Al2PAs (space group R3m), (11-20) surface, 11.8 Å film | vdW-DF-cx | VBM depth below vacuum 5.39 eV
trigonal ordered Cd0.5Zn0.5Te (space group P3m1) | PBE | volume per atom 32.5 A^3/atom
trigonal NiCo2Si6 (space group P-3m1) | r2SCAN | density of states within about 0.2 eV of the Fermi energy 0.219 states/eV per atom
CoNiRuSi6 (space group Imm2) | PBEsol | density of states within about 0.4 eV of the Fermi energy 0.353 states/eV per atom
hexagonal CoW (space group P-6m2), (11-20) facet, 4.0-Å-thick slab | RPBE | density of states within about 0.2 eV of the Fermi energy 1.126 states/eV per atom | spin polarisation near the Fermi level -15.32 % | largest atomic spin magnetic moment 1.239 Bohr magnetons
α-SnO (space group P4/nmm), sheet, 2 layers | PBE+D3(BJ) | ⟨d_NN⟩ 2.248 Å | thickness t measured between outermost atomic centres 7.159 Å | mean layer spacing 4.812 Å
trigonal AlGa2PAs2 (space group P3m1) | PBEsol (remark: doubtful) | static k value 13.6
monoclinic ordered W0.5Mo0.5O3 (space group Pm), 2D sheet, 1 layer thick | r2SCAN+rVV10 (remark: doubtful) | EA 7.75 eV
FeNi (space group P-6m2) | PBE | lattice parameter a 2.513 Å | unit cell dimension c 4.128 Å | mass density 8.422 g/cm³ | ⟨d_NN⟩ 2.513 Å | shortest interatomic distance 2.513 Å; vs experiment: FeNi (tetrataenite, P4/mmm): density = 8.275 g/cm³ (calculated from cell)
rhombohedral ordered Mg0.5Zn0.5O (space group R-3m), neutral vacancy on the Zn sublattice, -1.5% biaxial strain in the (0001) plane (cubic {111}), 28-atom supercell | r2SCAN+D4 | total spin magnetic moment of the cell 1.962 Bohr magnetons | largest atomic spin magnetic moment 0.147 Bohr magnetons
Si3C2Ge (space group Imm2), (100) surface, 9.7 Å film | LDA | EA 4.83 eV
Cd2InGa3O8 (space group R-3m), Cl substituting for O (next to 1 Cd and 3 Ga), 1 in 16 | PBEsol | lattice parameter a 6.253 Å | unit cell dimension c 15.69 Å | average nearest-neighbor distance at the 4-coordinate dopant site 2.533 Å | relative change in volume per atom 4.885 %
Zn2SnGeP4 (space group I-4) | LDA | maximum phonon frequency at Γ (simulation cell) 382.8 1/cm | E_mix (ref. ZnSnP2 and ZnGeP2, both I-42d) 6.372 meV/atom
rhombohedral ordered In0.5Al0.5N (space group R3m), (11-20) facet, 9.9-Å-thick slab | PET-MAD-S 1.6 (machine-learned potential) | γ_surf 1.54 J/m2
trigonal Ti2HfSr3O9 (space group P-3m1), Ni atom occupying a Ti lattice site, 1 in every 4 substituted | r2SCAN | lattice parameter a 5.577 Å | unit cell dimension c 6.846 Å | average nearest-neighbor distance at the 6-coordinate dopant site 1.890 Å | relative change in volume per atom -2.284 %
orthorhombic Sr2Li2CTe (space group Pmn21), (100) facet, 8.2-Å-thick slab | PBE+D3(BJ) (remark: doubtful: it includes the strain energy of another functional's geometry) | γ_surf 0.65 J/m2